[PBEsol on rescaled r2SCAN geometries] MoSi2 (I4/mmm, #139), V_Mo–Cl complex (remark: not checked against measurements): base-10 logarithm of the number of vacancies per host atom needed to bind half of the chlorine atoms at 100 °C = -75.4, base-10 logarithm of the number of vacancies per host atom needed to bind half of the chlorine atoms at 400 °C = -42.0, base-10 logarithm of the number of vacancies per host atom needed to bind half of the chlorine atoms at 800 °C = -26.5
[r2SCAN on r2SCAN+rVV10 geometries] amorphous TiSi2O6, reaction Si-O + H2O → Si-OH + H-O of one molecule with one Si-O bond, at one 1.66 Å bond picked for a low transition state, with the attacked Si bonded to 4 O, and the leaving O to 1 Si and 1 Ti at an angle of 142° to the bond (remark: barely checked against measurements; a learned potential made the glass; other bonds change too; probably about 0.2 eV too low, to judge by coupled cluster on molecules; the search is unsure in glasses with a metal; counted from a lower form of the glass): ΔE‡ (relative to the separated gas molecule and glass) = 0.17 eV
[r2SCAN on r2SCAN+rVV10 geometries] clean TiN(100) slab, surface N atom (bonded to 5 Ti, and to C of the adsorbate; level with the adsorbate-free surface's top heavy atom) beside intact adsorbed CH2, θ = 0.86 nm⁻²: net Bader charge of the nitrogen atom in the ground state = -1.61 e, Q_Bader of N (final state, incl. core-hole charge) = -1.39 e
[rev-vdW-DF2] H2 on unpassivated, bare Al(111), non-dissociative adsorption, θ = 0.91 nm⁻² (remark: the same calculation in r2SCAN+rVV10 missed its lab check): adsorbate binding energy Eb (more negative = stronger binding) = -0.04 eV
[r2SCAN ΔSCF on r2SCAN+rVV10 geometries] aminated m-HfO2(001) surface with bridging NH2 and bridging OH coverages of 3.8 and 3.8 nm⁻², respectively, surface Hf atom (bonded to 6 O, and to O of the adsorbate; 1.6 Å below the adsorbate-free surface's top heavy atom) beside reacted atomic O (turned into H2NO (with NH2 from the slab, on Hf)), θ = 0.95 nm⁻² (remark: its lab check passed, but had no case like this; the surface is metastable, as it has a lower form; other products may be lower; less sure for a transition metal in a compound): Hf 4f7/2 binding energy shift relative to the substrate peak = -0.02 eV, ΔBE_initial(Hf 4f7/2) vs. substrate peak = -0.13 eV, screening component of the substrate-referenced hafnium 4f7/2 binding-energy shift = 0.11 eV
[PBEsol ΔSCF on HSE06 geometries] SiO2-covered 4H-SiC(1-100), O atom (bonded to 1 C at 1.45 Å and 1 Si at 1.64 Å with an angle of 124°; 3.1 Å from the defect's centre; 1.1 Å into the amorphous SiO2 from the interface) at interstitial H (charge 0; spin moment 1 μB; 0.1 Å into the 4H-SiC from the interface) in a stack (remark: atoms' shifts narrowly missed their lab check; one small model of the interface): ΔE_init(O 1s) relative to the mean binding energy inside defect-free a-SiO2 = 0.47 eV, final-state relaxation component of the oxygen 1s photoemission shift from the average line inside the amorphous SiO2 before the defect is introduced = -0.93 eV
[r2SCAN-D4/SMD//B3LYP-D4] reaction in water of the OH⁻ anion with the silicon nitride model compound SiF3-NHSiH3 to break the Si–N bond, microsolvated by 4 extra waters, 1 mol/L etchant, associative route, not the most favorable path found (remark: this method missed its lab check; ωB97M-V's Si-N barriers are far below those from measured etch rates): activation free energy at 25 °C (largest rise from the reactants or any earlier minimum) = 45.5 kJ mol⁻¹
[PBEsol on r2SCAN+rVV10 geometries] a free-standing (111) film of 6 cation layers cut from polar orthorhombic (Pca21) HfO2, polar axis c, 1×2 cell, with 2 × (OH⁻ added on the positive face and H⁺ added on the negative face), doped with 2 La for Hf and 1 O vacancy per 90 Å² cell, dopants in the outermost cation layer at the polarization's positive face (remark: not checked against measurements): solution energy (hexagonal La2O3 consumed, monoclinic HfO2 formed) = -1.535 eV per La
[optB88-vdW//rev-vdW-DF2] CH2CH(ads) → C2H2(ads) + H(ads) on clean Si-terminated ZrSi2(021), axes c < a < b (remark: not checked against measurements): reaction energy with each species adsorbed separately = 0.11 eV
[PBEsol ΔSCF on r2SCAN+rVV10 geometries] adsorbate-free Ta(110), surface Ta atom (bonded to 2 H and 10 Ta, and to 2 Si of the adsorbate; 0.1 Å above the adsorbate-free surface's top heavy atom) beside reacted Si2H6 (split into H2Si2 (on Ta) and 4 × H (on Ta)), θ = 0.81 nm⁻² (remark: its lab check passed, but had no case like this; other products may be lower): EB(Ta 4f7/2) (EF = 0, calibrated to one experimental line) = 22.05 eV, Ta 4f7/2 binding energy shift relative to the substrate peak = 0.48 eV
[RPBE on rescaled rev-vdW-DF2 geometries] subsurface F interstitial in Mo(111), 3 F adatoms per cell (5.8 nm⁻²), the most weakly bound one moved to its preferred subsurface site no deeper than 2.15 Å while the rest remain adsorbed (remark: the same calculation in rev-vdW-DF2 missed its lab check on pure metals; reference state: metastable, as a structure with another adatom moved lies lower): E − E(F on surface) = 5.62 eV
[r²SCAN] In-Zn-O in the amorphous phase (In:Zn at. ratio 1:5), Zn atom (bonded to 4 O; to 5 O without the defect; 3.57 Å from the defect) at interstitial H (charge -1; as H on metal; nearest metals Zn at 1.7 Å, Zn at 1.7 Å, Zn at 1.9 Å, Zn at 3.1 Å and Zn at 3.2 Å) (remark: such values missed their lab check; a learned potential made the glass; usually not the lowest form at this charge): ⁶⁷Zn quadrupole coupling C_Q (eQV_zz/h) = -21.5 MHz, electric field gradient asymmetry parameter = 0.68
[optB88-vdW//rev-vdW-DF2] decomposition AlH(CH3)* → AlH* + CH3* on CuAl(001) in its η2 phase (Al/Cu-terminated, axes b < c < a) (remark: the same calculation in rev-vdW-DF2 missed its lab check; the barrier may be too low, as DFT didn't follow the whole path): activation energy from the adsorbed reactant = 0.74 eV
[PBEsol on rescaled r2SCAN geometries] Al3Pd2 (P-3m1, #164), suspended 1.25 nm diameter [0001]-oriented nanowire, wire stoichiometry Al24Pd16, 40 atoms in the 1D unit cell (remark: not checked against measurements): energy ΔE above the bulk crystalline phase (T = 0 K) = 0.520 eV per atom, excess energy per unit nominal surface area at 0 K = 1.65 J/m²
[HSE06+D3(BJ)] V_S–H complex near the a-SiO2/1L-MoS2 interface, at a depth of 1.5 Å in single-layer MoS2 from interface 1 (remark: one site in one model; a nearby site is lower; a lower state of another sort isn't counted; includes a wider rearrangement of the stack; not checked against measurements): energy required to remove the H atom to a free neutral atom at fixed defect charge -2 = 2.51 eV
[LAK + Landauer transport] grain-boundary Ni in fcc Cu (Σ13 symmetric tilt, plane (320), axis [001]), dopant on Cu site, 4.34 dopant atoms/nm² (remark: the same calculation in r2SCAN missed its lab check on pure metals' clean boundaries; the solute hardly binds there; the solute's site lies off the boundary plane; may not be converged): added area-specific resistance vs. the undoped boundary = 0.073 fΩ m², specific resistance = 0.194 fΩ m², ⟨R⟩, average electron reflection probability = 18.4 %, conductance per area from the Landauer formula = 0.9489 ×10¹⁵ S/m²